Simulation summary

At the DFT (r2SCAN) level, Sn2Si7C (R3m) (-1.5% equibiaxial strain in (0001)) shows a perpendicular strain ε⊥ along the (0001) normal of 0.704 %.